According to HSE06 (partly with r2SCAN force constants) + T-matrix and Boltzmann transport, a C(i) center in alpha-Al2O3 (space group R-3c, No. 167) (charge state +4, free-carrier scattering neglected, directionally averaged) (remark: the same calculation in r2SCAN missed its lab check on dopants that give free carriers; the defect's scattering is probably a little low) has a defect concentration for a 10% reduction in lattice thermal conductivity at 300 K of 2.6e+19 cm^-3 and a defect concentration for a 50% reduction in lattice thermal conductivity at 300 K of 4.8e+20 cm^-3.
According to HSE06 (partly with r2SCAN force constants) + T-matrix and Boltzmann transport, a H(P) center in GaP (+2 charge state, H displaced from the lattice site on relaxation, without phonon–carrier scattering) (remark: the same calculation in r2SCAN missed its lab check on dopants that give free carriers; the defect's scattering is probably a little low; rough, as an atom is too loosely held to be harmonic) has a defect concentration for a 10% reduction in lattice thermal conductivity at 300 K of 4.9e+17 cm^-3 and a defect concentration for a 50% reduction in lattice thermal conductivity at 300 K of 9.9e+18 cm^-3.
At the r2SCAN + T-matrix and Boltzmann transport level, a Se(C) center in 3C-SiC (defects of charge +2, ignoring scattering from mobile carriers) (remark: this method missed its lab check on dopants that give free carriers; the defect's scattering is probably a little low; may not be converged in the phonon mesh) shows a defect concentration for a 10% reduction in lattice thermal conductivity at 300 K of 2.6e+18 cm^-3 and a defect concentration for a 50% reduction in lattice thermal conductivity at 300 K of 6.2e+19 cm^-3.
At the r2SCAN + T-matrix and Boltzmann transport level, interstitial Li in wurtzite ZnO (space group P63mc) (charge +1, no free-carrier scattering, averaged over directions) (remark: this method missed its lab check on dopants that give free carriers; the defect's scattering is probably a little low) shows a defect concentration for a 10% reduction in lattice thermal conductivity at 300 K of 3.1e+19 cm^-3 and a defect concentration for a 50% reduction in lattice thermal conductivity at 300 K of 4.6e+20 cm^-3.
According to r2SCAN + T-matrix and Boltzmann transport, a Li(i) center in Si (defects of charge +1, ignoring scattering from mobile carriers) (remark: this method missed its lab check on dopants that give free carriers) has a defect concentration for a 10% reduction in lattice thermal conductivity at 300 K of 4.9e+19 cm^-3.
At the r2SCAN + T-matrix and Boltzmann transport level, H on O's site in wurtzite BeO (space group P63mc) (charge +1, no free-carrier scattering, averaged over directions) (remark: this method missed its lab check on dopants that give free carriers; the defect's scattering is probably a little low) shows a defect concentration for a 10% reduction in lattice thermal conductivity at 300 K of 1e+19 cm^-3 and a defect concentration for a 50% reduction in lattice thermal conductivity at 300 K of 1.2e+20 cm^-3.
At the r2SCAN + T-matrix and Boltzmann transport level, Au on Zn's site in ZnInGaO4 (space group R3m) (ordered model, charge +1, no free-carrier scattering, averaged over directions) (remark: this method missed its lab check on dopants that give free carriers; the defect's scattering is probably a little low; the real, disordered material conducts heat much less well) shows a defect concentration for a 10% reduction in lattice thermal conductivity at 300 K of 1.7e+19 cm^-3 and a defect concentration for a 50% reduction in lattice thermal conductivity at 300 K of 3.9e+20 cm^-3.
At the HSE06 (partly with r2SCAN force constants) + T-matrix and Boltzmann transport level, a N(Ge) center in Ge (defects of charge -1, ignoring scattering from mobile carriers) (remark: the same calculation in r2SCAN missed its lab check on dopants that give free carriers; from a small supercell, whose images affect the defect strongly; the force constants are rough) shows a defect concentration for a 10% reduction in lattice thermal conductivity at 300 K of 2e+19 cm^-3 and a defect concentration for a 50% reduction in lattice thermal conductivity at 300 K of 2.6e+20 cm^-3.
According to PBEsol (partly with r2SCAN force constants) + T-matrix and Boltzmann transport, a vacancy on O's site in rutile SnO2 (space group P42/mnm) (charge +2, no free-carrier scattering, averaged over directions) (remark: the same calculation in r2SCAN missed its lab check on dopants that give free carriers; the defect's scattering is probably a little low; a lower structure may have been missed; this charge state may not be the stable one) has a defect concentration for a 10% reduction in lattice thermal conductivity at 300 K of 2.7e+19 cm^-3 and a defect concentration for a 50% reduction in lattice thermal conductivity at 300 K of 3.6e+20 cm^-3.
At the PBEsol (partly with r2SCAN force constants) + T-matrix and Boltzmann transport level, a Hf(Si) center in zinc-blende Ge0.5Si0.5 (space group F-43m, No. 216) (ordered structure, neutral charge state) (remark: the same calculation in r2SCAN missed its lab check; from a small supercell, whose images affect the defect strongly; the real, disordered material conducts heat much less well) shows a defect concentration for a 10% reduction in lattice thermal conductivity at 300 K of 6.8e+17 cm^-3 and a defect concentration for a 50% reduction in lattice thermal conductivity at 300 K of 1.5e+19 cm^-3.
According to HSE06 (partly with r2SCAN force constants) + T-matrix and Boltzmann transport, a Te(C) center in C (space group Fd-3m, No. 227) (defects of charge +2, ignoring scattering from mobile carriers) (remark: the same calculation in r2SCAN missed its lab check on dopants that give free carriers; from a small supercell, whose images affect the defect strongly) has a defect concentration for a 10% reduction in lattice thermal conductivity at 300 K of 9.9e+17 cm^-3 and a defect concentration for a 50% reduction in lattice thermal conductivity at 300 K of 1.6e+19 cm^-3.
According to r2SCAN + T-matrix and Boltzmann transport, a Na(i) center in BN (space group F-43m, No. 216) (defects of charge +1, ignoring scattering from mobile carriers) (remark: this method missed its lab check on dopants that give free carriers; the defect's scattering is probably a little low) has a defect concentration for a 10% reduction in lattice thermal conductivity at 300 K of 3.2e+18 cm^-3 and a defect concentration for a 50% reduction in lattice thermal conductivity at 300 K of 4.8e+19 cm^-3.
According to PBEsol (partly with r2SCAN force constants) + T-matrix and Boltzmann transport, Li on Ga's site in beta-Ga2O3 (space group C2/m) (tetrahedral Ga site, charge -2, no free-carrier scattering, averaged over directions) (remark: the same calculation in r2SCAN missed its lab check on dopants that give free carriers; the defect's scattering is probably a little low; the change in the bonds probably reaches beyond the atoms calculated) has a defect concentration for a 10% reduction in lattice thermal conductivity at 300 K of 8.1e+19 cm^-3.
At the PBEsol (partly with r2SCAN force constants) + T-matrix and Boltzmann transport level, a Ti(Ga) center in GaAs (defects of charge +1, ignoring scattering from mobile carriers) (remark: the same calculation in r2SCAN missed its lab check on dopants that give free carriers; the defect's scattering is probably a little low; from a small supercell, whose images affect the defect strongly) shows a defect concentration for a 10% reduction in lattice thermal conductivity at 300 K of 1.2e+19 cm^-3 and a defect concentration for a 50% reduction in lattice thermal conductivity at 300 K of 1.9e+20 cm^-3.
At the PBEsol (partly with r2SCAN force constants) + T-matrix and Boltzmann transport level, interstitial O in AlSb (space group F-43m) (charge -2, no free-carrier scattering) (remark: the same calculation in r2SCAN missed its lab check on dopants that give free carriers; the defect's scattering is probably a little low) shows a defect concentration for a 10% reduction in lattice thermal conductivity at 300 K of 4.1e+18 cm^-3 and a defect concentration for a 50% reduction in lattice thermal conductivity at 300 K of 5.8e+19 cm^-3.
According to r2SCAN + T-matrix and Boltzmann transport, interstitial H in MgO (space group Fm-3m) (charge +1, no free-carrier scattering) (remark: this method missed its lab check on dopants that give free carriers; the defect's scattering is probably a little low) has a defect concentration for a 10% reduction in lattice thermal conductivity at 300 K of 3.8e+19 cm^-3 and a defect concentration for a 50% reduction in lattice thermal conductivity at 300 K of 5.6e+20 cm^-3.